First-principles data

When tetragonal Sb1 Sr2 [I4/mmm] is calculated with r2SCAN+rVV10, the G-modulus is 23 GPa and the Young's modulus is 55 GPa. We ran r²SCAN on orthorhombic Mo1 W5 [Cmmm] and found that its G-modulus is 156 GPa and its Young's modulus is 401 GPa.